Computed values

Formula, Space group, System, Functional, Remark, Result
interstitial O at the asymmetric 53-degree grain boundary (12 -10 -2 3)/(-4 -6 10 13) in hcp Ru, -, "site ranked 135 of 161 from the most stable by a learned potential, 0.77 solute atoms per nm²", r2SCAN + Landauer transport, this method missed its lab check on pure metals' clean boundaries; may depend on the cell's size, specific resistance added to the clean boundary's 0.067 fΩ m²; specific resistance 0.854 fΩ m²; mean electron reflection probability (incident from the (12 -10 -2 3) grain) 54.1 %; mean electron reflection probability (incident from the (-4 -6 10 13) grain) 61.0 %; Landauer conductance per area 0.6735 ×10¹⁵ S/m²
a-InGaZnO (In:Ga:Zn = 4:2:3), -, "Ga atom (bonded to 4 O; to 5 O without the defect; 2.40 Å from the defect) at an O vacancy (charge +2; the missing O was bonded to 1 In, 2 Ga and 1 Zn; nearest metals In at 2.2 Å, Ga at 2.2 Å, Ga at 2.4 Å, Zn at 3.1 Å and Ga at 3.2 Å)", r²SCAN, such values missed their lab check; a learned potential made the glass; the structure isn't a minimum in HSE06, quadrupole coupling C_Q of ⁷¹Ga 21.0 MHz; field-gradient asymmetry η 0.36
Te4TiZr, No. 10, "r2SCAN structure, axes b < c < a", r2SCAN with spin–orbit coupling + Boltzmann transport with a constant mean free path, "not checked against measurements; without dispersion, so weakly bound layers or chains may lie too far apart", "transverse orbital magnetoresistance Δρ/ρ (averaged over three axes, with field times mean free path at 100 T nm) 3.6 %; transverse orbital magnetoresistance Δρ/ρ (averaged over three axes, with field times mean free path at 1000 T nm) 98 %; longitudinal orbital magnetoresistance Δρ/ρ (averaged over three axes, with field times mean free path at 100 T nm) 1.2 %; longitudinal orbital magnetoresistance Δρ/ρ (averaged over three axes, with field times mean free path at 1000 T nm) 19 %"
the aqueous cleavage of the Si-F bond of SiH(SiH3)2-F (a cluster model of silicon after a halogen's etch) by water (helped by HF), -, "3 further explicit waters, etchant at 1 mol/L, direct path with no adduct", LC-ωPBE-D3(BJ)/SMD//B3LYP-D4, this method missed its lab check, "Gibbs energy barrier at 25 °C (largest rise from the reactants or any minimum reached first) 62.9 kJ/mol; log10 of the Eyring rate per bond in s⁻¹ (25 °C, 1 mol/L of etchant) 1.8"